formula  symmetry  theory  remark  result
triclinic AgZnPSO3  P1  LMBJ  doubtful  harmonic average of the effective mass of holes over crystal directions 2.610 m0
monoclinic Pb6Se2SBr6  C2/m  r²SCAN+rVV10  -  harmonic average of the effective mass of holes over crystal directions 0.523 m0; excess enthalpy over a mechanical mixture of R-3m Pb2SeBr2 and R-3m Pb2SBr2 1.467 meV atom⁻¹
rhombohedral InSnBr3  R-3  GGA-PBEsol  -  harmonic average of the effective mass of holes over crystal directions 0.557 m0; second-order elastic constant C11 10.81 GPa; second-order elastic constant C12 11.53 GPa; second-order elastic constant C13 12.52 GPa; second-order elastic constant C33 17.30 GPa
monoclinic K2AuBr5  C2/m  GGA-PBEsol  doubtful  harmonic average of the effective mass of holes over crystal directions 0.286 m0
orthorhombic distrontium silicate (Sr2SiO4)  Fddd  HISS  doubtful  harmonic average of the effective mass of holes over crystal directions 2.073 m0
orthorhombic Li2SOH2  Pmn2_1  GGA-PBEsol  -  harmonic average of the effective mass of holes over crystal directions 0.847 m0; Voigt–Reuss–Hill shear modulus 11.14 GPa; E_Hill 30.04 GPa; highest Γ-point phonon frequency of the simulation cell 3584 1/cm; excess enthalpy over a mechanical mixture of Ama2 LiOH and Ama2 LiSH 22.19 meV atom⁻¹; Poisson's ratio from the Hill-averaged bulk and shear moduli 0.348
tetragonal GdYNb2O8  I-4m2  r²SCAN  -  harmonic average of the effective mass of holes over crystal directions 1.593 m0; largest on-site spin moment 6.753 Bohr magnetons; excess enthalpy over a mechanical mixture of I41/amd GdNbO4 and I41/amd YNbO4 0.952 meV atom⁻¹
triclinic Lu2ScCuO6  P-1  GGA-PBEsol  -  harmonic average of the effective mass of holes over crystal directions 1.235 m0; excess enthalpy over a mechanical mixture of P-1 Lu3CuO6 and P-1 Sc3CuO6 -6.857 meV atom⁻¹
triclinic Rb2TeSeS4  P1  GGA-PBEsol  doubtful  harmonic average of the effective mass of holes over crystal directions 1.249 m0
BiSb3S3Te3  Pm  mTASK  -  harmonic average of the effective mass of holes over crystal directions 0.145 m0
BaSrSn2F12  R-3m  WC  doubtful  harmonic average of the effective mass of holes over crystal directions 3.284 m0
orthorhombic KVCl6  Imm2  GGA-PBEsol  doubtful  harmonic average of the effective mass of holes over crystal directions 1.504 m0
tetragonal HfMoO4  I4_1/amd  N12  -  harmonic average of the effective mass of holes over crystal directions 2.201 m0; largest on-site spin moment 1.710 Bohr magnetons
AlIn2B3P3Sb3  P31m  r²SCAN  -  harmonic average of the effective mass of holes over crystal directions 0.234 m0; Voigt–Reuss–Hill shear modulus 55.06 GPa; E_Hill 135.0 GPa; excess enthalpy over a mechanical mixture of P3m1 InBPSb and P3m1 AlBPSb -5.185 meV atom⁻¹; Poisson's ratio from the Hill-averaged bulk and shear moduli 0.226; HV (empirical estimate) 8.314 GPa
Ga4AlP5  R3m  AM05  -  harmonic average of the effective mass of holes over crystal directions 0.228 m0
rhombohedral Sr2ScBiO6  R-3  HSE  doubtful  harmonic average of the effective mass of holes over crystal directions 1.145 m0